Calculated properties

1. Zr2SnC MAX phase [P63/mmc]: r2SCAN meta-GGA bulk elastic modulus 137 GPa